Calculated properties

NH on P's site in free-standing monolayer phosphorene
functional: dielectric-dependent range-separated hybrid r2SCAN
most stable charge with Fermi level in mid gap: 0.00 e
highest stable charge: 1 e
lowest stable charge: -1 e

W-substitutional Ru in freestanding ML 2H-WSe2
functional: dielectric-dependent range-separated hybrid r2SCAN
remark: a charge is only barely stable
most stable charge with Fermi level in mid gap: 0.00 e
highest stable charge: 2 e
lowest stable charge: -1 e

Cl on Te's site in free-standing monolayer GaTe
functional: rev-vdW-DF2
most stable charge with Fermi level in mid gap: 1 e

Sn on In's site in free-standing monolayer InSe
functional: DFT-HSE06
most stable charge with Fermi level in mid gap: 1 e
highest stable charge: 1 e
lowest stable charge: -1 e

single-atom Al adsorbate on free-standing penta-PdSe2 monolayer
functional: rev-vdW-DF2
most stable charge with Fermi level in mid gap: 0.00 e

Fe on W's site beside a vacancy of S in free-standing monolayer 2H-WS2
functional: rev-vdW-DF2
most stable charge with Fermi level in mid gap: 0.00 e

P on Se's site in free-standing monolayer 2H-MoSe2
functional: rev-vdW-DF2
most stable charge with Fermi level in mid gap: -1 e

interstitial O atom located within the sheet of suspended monolayer BiOCl
functional: DFT-HSE06
remark: a further charge may be stable
most stable charge with Fermi level in mid gap: 0.00 e
highest stable charge: 2 e
lowest stable charge: 0.00 e

single titanium atom adsorbed on a suspended SnO monolayer
functional: dielectric-dependent range-separated hybrid r2SCAN
remark: a further charge may be stable
most stable charge with Fermi level in mid gap: 1 e
highest stable charge: 2 e
lowest stable charge: 0.00 e

an adatom of Ti on the Se face on free-standing monolayer MoSSe (Janus 2H)
functional: dielectric-dependent range-separated hybrid r2SCAN
most stable charge with Fermi level in mid gap: 1 e
highest stable charge: 2 e
lowest stable charge: -1 e

intralayer Cu interstitial in free-standing monolayer 2H-MoTe2
functional: dielectric-dependent range-separated hybrid r2SCAN
most stable charge with Fermi level in mid gap: 0.00 e
highest stable charge: 1 e
lowest stable charge: -1 e

OH-substituted 1T-ZrSe2 single layer, OH on the Se sublattice, free-standing
functional: dielectric-dependent range-separated hybrid r2SCAN
most stable charge with Fermi level in mid gap: 1 e
highest stable charge: 1 e
lowest stable charge: -1 e

Re_Mo point defect in suspended monolayer MoSi2N4
functional: rev-vdW-DF2
most stable charge with Fermi level in mid gap: 1 e

Pt_N in free-standing monolayer h-BN
functional: DFT-HSE06
most stable charge with Fermi level in mid gap: 0.00 e
highest stable charge: 1 e
lowest stable charge: -1 e

freestanding WSi2N4 monolayer with one inner N atom replaced by O
functional: dielectric-dependent range-separated hybrid r2SCAN
most stable charge with Fermi level in mid gap: 1 e
highest stable charge: 1 e
lowest stable charge: -1 e

single H adatom on a freestanding 1T-PtSe2 monolayer
functional: rev-vdW-DF2
most stable charge with Fermi level in mid gap: 0.00 e

C_Sn in free-standing monolayer 1T-SnS2
functional: rev-vdW-DF2
remark: a further charge may be stable
most stable charge with Fermi level in mid gap: 0.00 e

N on As's site in free-standing monolayer arsenene (buckled honeycomb)
functional: r2SCAN+rVV10
most stable charge with Fermi level in mid gap: 0.00 e

P_S in free-standing monolayer 1T-HfS2
functional: rev-vdW-DF2
most stable charge with Fermi level in mid gap: -1 e

Ta_Mo–V_S complex in free-standing monolayer 2H-MoS2
functional: DFT-HSE06
most stable charge with Fermi level in mid gap: -1 e
highest stable charge: 0.00 e
lowest stable charge: -1 e

Sn on Hf's site in free-standing monolayer 1T-HfSe2
functional: dielectric-dependent range-separated hybrid r2SCAN
most stable charge with Fermi level in mid gap: 0.00 e
highest stable charge: 0.00 e
lowest stable charge: -2 e

P_S point defect in suspended monolayer GaS
functional: rev-vdW-DF2
most stable charge with Fermi level in mid gap: -1 e

a vacancy of S beside a vacancy of S in the same plane in free-standing monolayer SnS (puckered)
functional: r2SCAN+rVV10
remark: a further charge may be stable
most stable charge with Fermi level in mid gap: 0.00 e

W-substitutional Ta in freestanding ML 2H-WTe2
functional: r2SCAN+rVV10
most stable charge with Fermi level in mid gap: -1 e